Simulation summary

crystal & space group & case & method & remark & result \\
\hline
Pb3Zn2S5 & R3m & - & rVV10 & - & min. optical phonon freq. at Γ (imag. as negative) 23.05 cm-1 \\
monoclinic Hg3Se3TeZn & Cm, no. 8 & - & r²SCAN & - & D_calc 7.369 g/cm^3; avg. NN distance r_NN 2.563 Å; length of lattice vector a 8.732 Å; unit cell dimension b 8.685 Å; c lattice constant 7.496 Å; angle between the a and c axes of the conventional cell 125.1 degrees \\
cubic AgPd2Zn & Fm-3m, no. 225 & under an applied pressure of 12 GPa & GGA-PBEsol & without LO-TO splitting & highest-frequency Γ mode without LO–TO splitting 234 cm-1 \\
orthorhombic AsCdPSn & I212121, no. 24 & under biaxial strain of -1% in the (100) plane & HISS & - & theoretical min. direct gap 1.178 eV; strain energy per atom 1.510 meV atom⁻¹; mean in-plane stress σ_∥ (positive = tensile) -0.933 GPa \\
cubic Co2InTi & Fm-3m, no. 225 & using the HfCo2In cell parameters & PBEsol+SOC & - & net magnetization 0.27 μB/atom \\
cubic Ag7Si & Fm-3m, no. 225 & - & GGA-PBEsol & - & mean atomic volume 16.4 Å³ per atom \\
tetragonal K2O2Zn & I4/mmm, no. 139 & - & GGA-PBEsol & - & bulk modulus B 34 GPa \\
Zn7Se5Te2 & R3m & - & Stillinger-Weber (force field) & without LO-TO splitting & highest-frequency Γ mode without LO–TO splitting 326 cm-1 \\
monoclinic C2Ca-II & - & - & SCAN & - & theoretical VBM–CBM gap 2.34 eV \\
AgAu2PS4 & I-42m & - & r²SCAN & doubtful & hole effective mass (harmonic mean over directions) 1.304 m_0 \\
tetragonal GaInNa2Se4 & I-4, no. 82 & under an applied pressure of 1 GPa & HSE & - & mean atomic volume 27.7 Å³ per atom \\
cubic GeMg2O4 & Fd-3m, no. 227 & - & GGA-PBEsol & - & ε(0) 8.6 \\